{"compound": "NMe3 adsorbed on Ru(0001), with a full layer of H in fcc hollows", "system": "not dissociated, surface concentration 0.99E14 cm-2", "method": "r2SCAN+rVV10", "remark": "not checked against measurements", "electronic adsorption energy ΔE_ads, exothermic negative [eV]": -0.70}
{"compound": "the reaction Al(CH3CH(CH2)CH3)(N(CH3)2)* → Al(CH3CH(CH2)CH3)* + N(CH3)2* on Al/Sc-terminated Al3Sc(111)", "method": "harmonic transition-state theory on r2SCAN+rVV10//rev-vdW-DF2", "remark": "the same calculation in rev-vdW-DF2 missed its lab check on barriers", "base-10 logarithm of the forward reaction rate constant in s⁻¹ at 200 °C": 5.5, "base-10 logarithm of the forward reaction rate constant in s⁻¹ at 300 °C": 6.9, "base-10 logarithm of the forward reaction rate constant in s⁻¹ at 400 °C": 7.8, "common logarithm of the rate constant of the back reaction in s⁻¹ per site, at 300 °C and unit coverages": 9.3}
{"compound": "pristine W(110)", "system": "tetrakis(dimethylamido)hafnium adsorbed, 1.13 nm² surface unit cell, gas-phase pressure of 10 Pa", "method": "transition-state theory on optB88-vdW//r2SCAN+rVV10", "remark": "not checked against measurements", "log10(θ) at adsorption-desorption equilibrium for the intact molecule, 250 °C, reactions ignored": 0.0}
{"compound": "gas-phase reaction Ge(NMe2)4 → GeH(NMe2)3 + MeN=CH2", "method": "ωB97M-V//PBE0-D3(BJ)", "remark": "not checked against measurements", "enthalpy change of the reaction at 298 K [kJ mol⁻¹]": 115.7, "ΔG (298 K, 1 bar) [kJ mol⁻¹]": 58, "ΔG (500 K, 1 bar) [kJ mol⁻¹]": 19, "ΔG (700 K, 1 bar) [kJ mol⁻¹]": -21}
{"compound": "α-quartz silicon(IV) oxide", "space_group": "P3221", "system": "fluorine–carbon defect pair (F_{O}–C_{Si}), charge +1, C1 symmetry, local vibrational mode: the 2nd highest of 4", "method": "HSE06 at r2SCAN's lattice", "remark": "its lab check passed, but had no case like this", "vibrational frequency in the harmonic approximation [cm⁻¹]": 1551}
{"compound": "one carbon atom on free-standing single-layer hexagonal BN containing a single boron vacancy", "method": "rev-vdW-DF2 on r2SCAN+rVV10 geometries", "remark": "r2SCAN+rVV10 missed the one such barrier measured; only between two bound sites, not for getting free; partly strain, at r2SCAN+rVV10's lattice constant", "permeation barrier across the sheet relative to the landing site [eV]": 0.02}
{"compound": "ZrCp(NMe2)3 adsorbed on hydroxylated anatase TiO2(001), with 4.7 terminal OH per nm²", "system": "coverage 0.78 per nm², intact", "method": "r2SCAN+rVV10", "remark": "the real surface's reconstruction is left out; at best metastable, as a reacted form is lower in r2SCAN+rVV10", "shortest bond from adsorbate N to surface Ti [Å]": 2.28, "shortest H···N hydrogen-bond distance (surface O-H donor) [Å]": 1.87, "largest change in Zr-N bond length on adsorption [Å]": 0.157, "largest change in Zr-C bond length on adsorption [Å]": -0.080, "largest change in C-H bond length on adsorption [Å]": 0.031}
{"compound": "surface-bound SiF on PtSi (011) in the b < a < c axis setting, Si-terminated", "method": "rev-vdW-DF2", "shortest Si_ads–Si_surf distance [Å]": 2.40, "shortest Si–Pt bond length between adsorbate and surface [Å]": 2.41, "adsorbate F–Si bond length [Å]": 1.61}
{"compound": "AlH2(CH3CH(CH3)O) adsorbed on Al-terminated γ-TiAl(110)", "method": "detailed balance with unit sticking on RPBE//rev-vdW-DF2", "remark": "the same calculation in rev-vdW-DF2 missed its lab check on binding energies; some starts fell apart, so it may be short-lived", "log₁₀ of the desorption rate coefficient in s⁻¹ at 200 °C": 2.0, "log₁₀ of the desorption rate coefficient in s⁻¹ at 300 °C": 4.8, "log₁₀ of the desorption rate coefficient in s⁻¹ at 400 °C": 6.8}
{"compound": "a-In–Ga–Zn–O with cation ratio In:Ga:Zn = 1:3:6", "system": "O atom (bonded to 2 Ga and 2 Zn; 2.80 Å from the defect) at an O vacancy holding one H (charge +1; as H on metal; the missing O was bonded to 2 Ga and 1 Zn; nearest metals Ga at 1.8 Å, Zn at 2.3 Å, Ga at 2.3 Å, Zn at 3.1 Å and Ga at 3.1 Å)", "method": "r2SCAN meta-GGA", "remark": "such values missed their lab check; a learned potential made the glass", "electric quadrupole coupling constant C_Q of the O-17 nucleus [MHz]": -2.12, "quadrupolar asymmetry": 0.51}
{"compound": "the gas-phase dissociative ionization e⁻ + Mo(CO)(CNMe) → Mo(CNMe) + CO⁺ + 2 e⁻", "system": "CNMe: methyl isocyanide", "method": "B2GP-PLYP-D3(BJ)//ωB97X-D3(BJ)", "remark": "not checked against measurements; a ground state's spin is unsure; spin-contaminated", "thermodynamic threshold energy at 0 K [eV]": 15.96}
{"compound": "abstraction reaction SiH(CH3)3 + H → Si(CH3)3 + H2 in the gas phase", "method": "PBE0-D3(BJ)//ωB97X-D3(BJ)", "ΔH of reaction at 298 K [kJ mol⁻¹]": -40.3}
{"compound": "bare Ir(111) surface", "system": "As atom (bonded to 3 H, and to Ir of the surface) of intact adsorbed AsH3, θ = 0.98 nm⁻²", "method": "r2SCAN on r2SCAN+rVV10 geometries", "remark": "at best metastable, as a reacted form is lower", "net Bader charge of the arsenic atom in the ground state [e]": 0.94, "Bader charge on core-ionised As, counting the hole's positive charge [e]": 0.54, "adsorbate Bader electron gain in the core-hole state (overstates charge transfer)": 0.76}
{"compound": "amorphous In-Ga mixed oxide with a molar In-to-Ga ratio of 1:5", "system": "In atom (neighbours O at 2.11, 2.16, 2.18, 2.20, 2.33 and 2.40 Å; nearest metal Ga at 3.17 Å; 6.76 Å from the defect) at an O vacancy holding one H (charge 0; as H on metal; the missing O was bonded to 3 Ga; nearest metals Ga at 1.8 Å, Ga at 2.1 Å, Ga at 2.3 Å, Ga at 3.2 Å and Ga at 3.3 Å)", "method": "LAK on r2SCAN geometries", "remark": "a learned potential made the glass; it may ionize in a larger cell; this form is never the stable one in HSE06", "s-projected atomic spin population (PAW sphere) [electrons]": 0.001, "p component of the local spin magnetization in the PAW sphere [electrons]": 0.000, "d-projected spin population within the atomic PAW sphere [electrons]": 0.000}
{"compound": "fourth transition state in the aqueous cleavage of the Ge-O bond of Ge(OH)2F-OSiH3 (a cluster model of SiGe's oxide) by F⁻", "system": "3 further explicit waters, etchant at 1 mol/L, associative path; at this point: Ge-O breaks", "method": "ωB97M-V/SMD//B3LYP-D4", "Ge–O(leaving group) Wiberg bond index": 0.13, "intrinsic atomic orbital (IAO) charge on the Ge center [e]": 1.77, "leaving O atom charge (IAO) [e]": -0.88}
{"compound": "gas-phase reaction Nb(N(CH3)2)5 → Nb(N(CH3)2)4 + N(CH3)2", "method": "optB88-vdW//PBE0-D3(BJ)", "remark": "not checked against measurements", "molar reaction enthalpy at 298 K [kJ mol⁻¹]": 238.6}
{"compound": "amorphous Si3N4 with 4.3 NH2 and 4.3 NH per nm²", "system": "MoO2Cl2 adsorbed on a full inhibitor layer of butyltrihydroxysilane (bound by Si(nBu)(OH)3 + NH2* → SiC4H11O3* + NH3; 3.4 per nm²), less one molecule per cell,, 1.16 nm² cell, gas at 10 Pa", "method": "transition-state theory on r2SCAN+rVV10", "remark": "not checked against measurements; one patch of a glass that a learned potential made; the reference layer relaxed to a lower form; the slab has a lower form; with estimated vibrations", "log10(θ) at adsorption-desorption equilibrium for the intact molecule, 400 °C, reactions ignored": -4.5}
{"compound": "Al2O3 in the amorphous state", "system": "one H2O molecule, guest at the saddle point, in the migration bottleneck of one glass model, centred 1.7 Å from the nearest atom before gas insertion, tightest contact H to O 1.87 Å", "method": "r2SCAN+rVV10", "remark": "a learned potential made the glass; for the intact gas, which may also react with the glass; the gas reacts beyond the saddle; a lower path may be missing", "overall charge on the molecule by Bader partitioning [e]": -0.10, "maximum bond length in the molecule [Å]": 0.996, "maximum displacement d_max of any glass atom [Å]": 0.66, "deformation energy of the glass [eV]": 1.24}
{"compound": "Re(0001) with 8.6×10¹⁴ cm⁻² O adsorbed on the terrace", "system": "etch step *ReO + *O → ReO2(g) (the Re is an adatom, and takes O from the terrace), 1.05 nm² surface cell", "method": "transition-state theory on rev-vdW-DF2//r2SCAN+rVV10", "remark": "not checked against measurements; the products lie above the transition state", "log10(k/s⁻¹) for barrier crossing at 25 °C": -1.9, "log10(k/s⁻¹) for barrier crossing at 250 °C": 4.3, "log10(k/s⁻¹) for barrier crossing at 600 °C": 7.6}
{"compound": "unpassivated clean AlN(10-10) surface", "system": "reaction N2H4(g) → N2H3* + H* (dissociative adsorption; N2H3 goes to the Al atom and H to the N atom) at two bonded surface atoms (bare Al and bare N), 1.23 nm² surface cell", "method": "transition-state theory on ωB97M-V//r2SCAN+rVV10", "remark": "r2SCAN+rVV10 missed its lab check on barriers", "log₁₀ of the first-order rate constant for reaction from the adsorbed state, in s⁻¹, at 1100 °C": 11.4, "log₁₀ of the first-order rate constant for reaction from the adsorbed state, in s⁻¹, at 1350 °C": 11.7, "log₁₀ of the first-order rate constant for reaction from the adsorbed state, in s⁻¹, at 1600 °C": 11.9}
{"compound": "tetragonal yttrium dicarbide", "method": "r2SCAN+SOC + Boltzmann transport", "remark": "the same calculation in r2SCAN missed its lab check", "electrical resistivity due to phonon scattering at 673 K, current along a [uOhm cm]": 45.8, "phonon-limited electrical resistivity along c at 673 K [uOhm cm]": 24.9, "ρph,avg at 673 K (average over directions) [uOhm cm]": 35.8}
{"compound": "IrSc2", "space_group": "Fd-3m", "system": "r2SCAN lattice parameters and atomic positions", "method": "r2SCAN+SOC + Boltzmann transport with a constant relaxation time", "remark": "the same calculation in r2SCAN missed its lab check on Hall coefficients for a constant mean free path", "ordinary RH (295 K, B → 0) [×10⁻¹⁰ m³/C]": -11.7}
{"compound": "a-In–Ga–Zn–O with cation ratio In:Ga:Zn = 2:3:1", "system": "Zn atom (bonded to 4 O at 1.92 to 2.06 Å), defect-free quenched configuration #1", "method": "r2SCAN meta-GGA", "remark": "such values missed their lab check; a learned potential made the glass", "⁶⁷Zn quadrupolar coupling constant C_Q [MHz]": -18.3, "quadrupolar asymmetry": 0.35}
{"compound": "interface between two C49 ZrSi2(001) slabs with 7.3 interfacial O atoms per nm²", "system": "layers listed bottom to top, close-packed directions aligned", "method": "LAK + Landauer transport", "remark": "the same calculation in r2SCAN missed its lab check on sharp joins of pure metals; an idealized interface; may not be converged; a lower structure may exist", "specific resistance [fΩ m²]": 6.35, "⟨R⟩, average electron reflection probability [%]": 70.3, "G/A (Landauer) [×10¹⁵ S/m²]": 0.1106}